crystal & space group & case & functional & electron effective mass [electron masses] \\
\hline
GaAlO$_3$ & Cm & +4.5% strain applied along the [100] axis & PBE & 0.30 \\